## ordered Rb0.75Li0.25Br (space group C2/m)
hybrid DFT (HSE06) results
calculated smallest direct band-gap energy E_g,dir: 4.88 eV